Calculated properties

Calculations on NbAg2 [I4/mmm] (under 9 GPa) with r²SCAN yield a volume per atom of 16.3 Å3/atom.